Calculated properties

Within r²SCAN, HfPd3 on AlAs(001) is found to have a specific interface energy γi of 1.28 J m⁻².

ZrB2/AlP(001) was studied in r²SCAN, where its specific interface energy γi equals 1.47 J m⁻².

Ta3B4/SiGe(100) was studied in r²SCAN, where its specific interface energy γi equals 1.62 J m⁻².

Within r²SCAN, GdSi/Si(100), with segregated As is found to have a specific interface energy γi of 0.65 J m⁻².

Within r²SCAN, HfNi2Si2/β-Ga2O3(100) is found to have a specific interface energy γi of -0.66 J m⁻².

Within r²SCAN, PdIn/AlAs(001) is found to have a specific interface energy γi of 0.88 J m⁻².

Within r²SCAN, ScNiGa2/Si(100) is found to have a specific interface energy γi of 0.82 J m⁻².

Mo5Si3/Ge(110) was studied in r²SCAN, where its specific interface energy γi equals 1.43 J m⁻².

Within r²SCAN, ScB2/α-Ga2O3(11-20) is found to have a specific interface energy γi of -3.86 J m⁻².

Within r²SCAN, Sc2Pt/diamond(111) is found to have a specific interface energy γi of 2.71 J m⁻².

Ta on α-Ga2O3(11-20) was studied in r²SCAN, where its specific interface energy γi equals -4.18 J m⁻².

PdCu3/Si(110) was studied in r²SCAN, where its specific interface energy γi equals -0.12 J m⁻².

Within r²SCAN, Pt/GaP(110) is found to have a specific interface energy γi of -0.85 J m⁻².

Within r²SCAN, AuSn/Si(100) is found to have a specific interface energy γi of 0.55 J m⁻².

VH2/β-Ga2O3(010) was studied in r²SCAN, where its specific interface energy γi equals 1.52 J m⁻².

Within r²SCAN, YSi/InP(100) is found to have a specific interface energy γi of -0.34 J m⁻².

Within r²SCAN, HfRu/ZnO(0001) is found to have a specific interface energy γi of -1.71 J m⁻².

Within r²SCAN, Sc5Sn3/6H-SiC(000-1) is found to have a specific interface energy γi of 1.37 J m⁻².

WN/Si(111) was studied in r²SCAN, where its specific interface energy γi equals -1.60 J m⁻².

Within r²SCAN, Pt2Te3/AlGaN2(000-1) is found to have a specific interface energy γi of 2.43 J m⁻².

V2AlC/CdSe(0001) was studied in r²SCAN, where its specific interface energy γi equals 0.09 J m⁻².

Within r²SCAN, Sc/diamond(100) is found to have a specific interface energy γi of 0.99 J m⁻².

YNi3 on GaAs(001) was studied in r²SCAN, where its specific interface energy γi equals -0.70 J m⁻².

Within r²SCAN, Sr5Si3/Ge(100) is found to have a specific interface energy γi of -0.42 J m⁻².

Within r²SCAN, Ni3Sn4/4H-SiC(0001) is found to have a specific interface energy γi of 1.63 J m⁻².

Within r²SCAN, CoSi2 on Si(111), with segregated Ti is found to have a specific interface energy γi of 0.29 J m⁻².

Within r²SCAN, Re/Ge(110) is found to have a specific interface energy γi of 1.61 J m⁻².

Within r²SCAN, PdGe/ZnO(10-10) is found to have a specific interface energy γi of 1.37 J m⁻².

NiSi on SiGe(110) was studied in r²SCAN, where its specific interface energy γi equals 1.34 J m⁻².

Y3Si5/ZnTe(001) was studied in r²SCAN, where its specific interface energy γi equals 0.06 J m⁻².

OsB2/BAs(001) was studied in r²SCAN, where its specific interface energy γi equals 1.64 J m⁻².

Cr/N-terminated diamond(110) was studied in r²SCAN, where its specific interface energy γi equals 3.73 J m⁻².